Formula; Space group; System; Theory; Remark; Result
amorphous In-Zn oxide (In:Zn = 1:2); -; nearest metal to an H on metal at interstitial H (charge -1); HSE06 ΔSCF on r2SCAN geometries; "not checked against measurements; a learned potential made the glass; without the cell's charged background, about 0.2 eV higher per unit of positive charge; some sites may ionize in a larger cell; some sites aren't minima in HSE06; some sites include a lasting rearrangement of the glass; most sites probably have a lower form"; "mean shift in Zn 2p core-electron binding energy (ΔCEBE) across 7 sites where the atom is zinc, measured from that element's average in the defect-free film 0.04 eV; Zn 2p binding energy minus its mean value in the defect-free film (minimum over 7 Zn sites) -0.44 eV; maximum ΔEB(Zn 2p) over 7 Zn-occupied sites, referenced to the mean for Zn in the defect-free film 0.26 eV"
silicon on the zinc site with added hydrogen near the interface of a-Al₂O₃ on a-InGaZn₄O₇; -; z = 2.6 Å into amorphous InGaZn₄O₇, with z = 0 at interface 1; HSE06; one site in one model; "net spin polarization N↑ − N↓ in charge state +2 1 μB; Hirshfeld spin moment of the In atom carrying the most spin, charge state +2 0.30 μB"
gaseous MoCl3I; -; name: trichloroiodomolybdenum; binary-encounter-Bethe (BEB) theory on Hartree-Fock orbitals with an ωB97M-V threshold; "not checked against measurements; its ionization threshold is unsure; Hartree-Fock's electronic state may differ from DFT's"; "maximum of the total ionization cross section σ_ion(E) for electron collisions 17.7 Å²; E(σ_max) for electron-impact ionization 68 eV"
In-Ga-Zn oxide (amorphous, 4:1:1 metal atomic ratio); -; "In atom (bonded to 5 O; 3.59 Å from the defect) at an O vacancy holding two H (charge +2; as one H on metal and a hydroxyl; the missing O was bonded to 4 In; nearest metals In at 2.1 Å, In at 2.2 Å, In at 2.3 Å, In at 2.7 Å and In at 3.6 Å)"; r2SCAN; "such values missed their lab check, which had only other elements; a learned potential made the glass; includes a lasting rearrangement of the glass"; "¹¹⁵In NQCC (C_Q) 205 MHz; asymmetry parameter η of the electric field gradient tensor 0.22"
Al(CH₃)BrCl* → AlBrCl* + CH₃* on Al-terminated Al₃Ta(110); -; -; rev-vdW-DF2; "this method missed its lab check; the saddle has no imaginary mode on a rigid slab"; "activation energy from the adsorbed reactant 0.79 eV; transition-state energy referenced to the vapour-phase reactant -1.26 eV"
hcp Ru (112̄2)[11̄00] symmetric tilt grain boundary containing Co; -; one segregated atom for every 0.95 nm² of boundary; PBEsol; only its sign in r2SCAN was checked against measurements; effect of solute on work of separation, per solute atom, Rice-Wang (positive = cohesion-enhancing, negative = embrittling), ground-state solute site on either fracture surface -0.28 eV
SiHCl3 adsorbed on fluorinated β-Ga2O3(010), with 2.9 terminal F and 8.7 bridging F per nm²; -; coverage 0.73 per nm², reacted: split into SiHFCl2 (with F from the surface, on Ga) and Cl (on Ga), 1 Si-Cl bond opened; RPBE-D3//r2SCAN+rVV10; "not checked against measurements; the surface is metastable, as it has a lower form; other products may be lower"; energy of reactive adsorption from the gas phase, negative for exothermic adsorption -1.14 eV
SiMe4 adsorbed on β-Si3N4(0001) with 6.0 NH2 and 6.0 NH per nm²; -; coverage 0.67 per nm², intact; r2SCAN+rVV10; -; "Bader net charge on the adsorbed molecule or its fragments -0.01 e; change in vacuum level on adsorption 0.09 eV"
zinc blende Si₀.₅Ge₀.₅; F4̄3m, #216; nearest-neighbor V_{Ge}–V_{Si} pair, an ordered alloy, charge -3, spin 1/2, about C1 symmetry, nucleus: Si with 3 Ge at 2.41 to 2.51 Å, 4.28 Å from the atom with the most spin; DD-PBE0 on HSE06 geometries; "sensitive to the k-mesh; rough, as it's sensitive to the k-mesh; the isotropic part lacks core polarization"; "²⁹Si a_iso -69.8 MHz; anisotropic part b of the silicon-29 hyperfine interaction (where A∥ = a + 2b) -5.82 MHz"
low-density a-InGaZnO₄ model with ρ = 5.24 g·cm⁻³; -; "O atom (bonded to 1 In and 2 Ga; 2.94 Å from the defect) at interstitial H (charge -1; as a hydroxyl; nearest metals Ga at 2.4 Å, Zn at 2.5 Å, Ga at 2.6 Å, Zn at 2.6 Å and Zn at 3.0 Å)"; HSE06 on r2SCAN geometries; "such values missed their lab check; a learned potential made the glass; metals trap two of the electrons, and in HSE06 such forms are almost never as stable as charge +1; includes a lasting rearrangement of the glass"; C_Q(¹⁷O) 5.06 MHz
NiAl (nickel monoaluminide); Pm3̄m, #221; constant hydrostatic P = 4 GPa, tension ∥ [111], other σij relaxed, σ and ε referenced to the state under P alone; r2SCAN; past the first instability in r2SCAN; "bond distance r_Ni–Al (bond with the largest elongation, ε_tensile = 15%) 2.829 Å; bond distance r_Ni–Al (bond with the largest elongation, ε_tensile = 17.5%) 2.890 Å; bond distance r_Ni–Al (bond with the largest elongation, ε_tensile = 20%) 2.952 Å; bond distance r_Ni–Al (bond with the largest elongation, ε_tensile = 22.5%) 3.013 Å; bond distance r_Ni–Al (bond with the largest elongation, ε_tensile = 25%) 3.075 Å; bond distance r_Ni–Al (bond with the largest elongation, ε_tensile = 27.5%) 3.136 Å"
interstitial H₂ in a-InGaZnO with In:Ga:Zn = 1:3:2; -; averaged over sites bordering voids; DD-PBE0 + transition-state theory with r2SCAN prefactors; "a learned potential made the glass; not checked against measurements"; "decimal logarithm of the lowest-barrier H₂ hopping rate per second at 100 °C, charge 0 -0.8; decimal logarithm of the lowest-barrier H₂ hopping rate per second at 250 °C, charge 0 3.0; decimal logarithm of the lowest-barrier H₂ hopping rate per second at 400 °C, charge 0 5.0"
the reaction Nb(N(CH3)2)5(g) + 2 SiH4(g) → NbSi2(s) + 5 HCN(g) + 13/2 H2(g) + 5 CH4(g); -; -; optB88-vdW//rev-vdW-DF2; this method missed its lab check, putting depositions too far uphill; "ZPE-uncorrected reaction energy (electronic energies only) 5.35 eV; free energy change of the reaction at 200 °C, 1 bar of each gas -4.97 eV; free energy change of the reaction at 300 °C, 1 bar of each gas -6.83 eV; free energy change of the reaction at 400 °C, 1 bar of each gas -8.69 eV"
reaction star-C4* → CCC* + C* on Si-terminated PtSi(011) (axes b < a < c); -; star-C4: three bare carbon atoms around a fourth; optB88-vdW//rev-vdW-DF2; "not checked against measurements; the surface itself rearranges"; reaction energy at infinite separation of the adsorbed species -0.64 eV
C; Fd-3m; O on C's site next to a vacancy of C, charge -2, spin 1, about Cs symmetry; r2SCAN on HSE06 geometries; "such values missed their lab check; not corrected for spin contamination"; "ZFS parameter D (spin-spin only) 3190 MHz; magnitude of the zero-field splitting parameter E (spin-spin contribution only) 248 MHz"
3R-molybdenum disulfide; -; Ge_{Mo}; r2SCAN+rVV10 with HSE06 band edges; -; "most positive thermodynamically stable charge state 0.00 e; minimum stable charge q_min -2 e"
the gas-phase dissociative ionization e⁻ + C2HCl3 → CCl2CH + Cl⁺ + 2 e⁻; -; parent molecule: trichloroethylene; B2GP-PLYP-D3(BJ)//ωB97X-D3(BJ); this method's mean absolute error is over its lab check's limit; 0 K thermochemical limit for the reaction 16.88 eV
dissociation of adsorbed SiCl₂ into adsorbed SiCl and Cl on the Si/Ti-terminated Ti₅Si₃(0001) surface; -; -; harmonic transition-state theory on RPBE//rev-vdW-DF2; "its magnetic state may differ from rev-vdW-DF2's; the program warned about an electronic state; the barrier may be too low, as DFT didn't follow the whole path; the saddle is mainly another motion than the bond's breaking"; "log10 of the reverse reaction rate per site in s⁻¹ at unit coverages and 300 °C 3.0; base-10 logarithm of the reactive sticking coefficient at 300 °C 0.0"
wurtzite Ga₀.₇₅Sc₀.₂₅N alloyed with In at 8.33% of the cation sites; -; fully relaxed, single Ga₃₂Sc₁₂In₄N₄₈ SQS, single domain; HSE06; the same calculation in r2SCAN+rVV10 missed its lab check; "piezoelectric charge coefficient (d33) 8.6 pm/V; piezoelectric charge coefficient (d31) -3.5 pm/V; piezoelectric charge coefficient (d15) -3.4 pm/V; effective piezoelectric coefficient d33,f of a clamped film along c 5.54 pm/V"
gaseous SnFI2⁺; -; singlet, cation of: fluorodiiodotin; ωB97X-D3(BJ); -; "ω_1 (harmonic, 6 modes in ascending order) 56 1/cm; ω_2 (harmonic, 6 modes in ascending order) 96 1/cm; ω_3 (harmonic, 6 modes in ascending order) 134 1/cm; ω_4 (harmonic, 6 modes in ascending order) 208 1/cm; ω_5 (harmonic, 6 modes in ascending order) 309 1/cm; ω_6 (harmonic, 6 modes in ascending order) 693 1/cm"
amorphous Ga-Zn oxide (Ga:Zn = 1:2); -; -; HSE06; a learned potential made the glass; "Ga contribution to the CBM 15 %; Zn contribution to the CBM 38 %; O contribution to the CBM 47 %"
clean MgO(100) surface; -; intact adsorbed acetylacetone (enol), adsorbed at a surface density of 0.71 × 10¹⁴ per cm²; r2SCAN on r2SCAN+rVV10 geometries; at best metastable, as a reacted form is lower; vacuum level (VL) shift due to the adsorbate, referenced to the adsorbate-free surface -0.64 eV
ferroelectric orthorhombic (Pca2_1) HfO₂ with 3.12% uncompensated oxygen vacancies (per O site); -; stress-free conditions, Hf₃₂O₆₂ computational cell, concerted polarization reversal of the whole cell via the tetragonal state; r2SCAN; not checked against measurements; "transition-state energy for polarization switching, relative to the initial polar state 79.1 meV per formula unit; energy of the switched state relative to the initial state, with the dopant sites unchanged 0.0 meV per formula unit; spontaneous polarization Ps (half the switched charge along c) 53.2 μC/cm2"
interstitial oxygen in amorphous indium zinc oxide (In:Zn = 1:5); -; at a site where it rests at charge 0 as a peroxide ion, with O bonded to Zn at 1.99 Å, In at 2.21 Å, and O bonded to Zn at 2.03 Å, In at 2.20 Å, In at 2.47 Å; HISS; "a learned potential made the glass; not checked against measurements, and a related check on crystals missed; one site in one model"; "(0/−2) CTL below the CBM 1.13 eV; (0/−2) CTL above the VBM 1.90 eV"